Calculated properties

crystal	space group	method	remark	surface energy per unit area [J/m^2]
Mg6Be24Se25S5(001) surface	#115	r2SCAN+rVV10	-	1.5
K2InGaSn4(11-1) surface	#9	r2SCAN+rVV10	may be polar	0.6